Simulation summary

DFT (LDA) predicts that SrMgPt2Zn [I-4m2] has a N(E) within ~0.2 eV of EF of 0.359 states/eV per atom.
hybrid DFT (HSE06) gives Al3Co2Ti3 (10-10) [P-62m] (t_film = 5.8 Å) a calculated energy gap of 0.00 eV.
HSEsol predicts that tantalum-site molybdenum (site 2 of 2) in VTi2Ta3C6 [P-1] (site fraction 1/6) has a N(E) within ~0.4 eV of EF of 0.264 states/eV per atom.
DFT (PBEsol) predicts that CaBa5Si12 [Cm] (short dopant–dopant distance) (remark: doubtful: the result may have an error that comes from the set-up or the analysis) has a pair interaction energy E_int (negative values indicate attraction) of -0.132 eV.